[HSE06@PBE] HgZnS2 (R3m), on the lattice of CdZnS2: theoretical bandgap = 1.45 eV
[HSE06@PBE] AlB₂As₃ (Cmcm): theoretical bandgap = 0.75 eV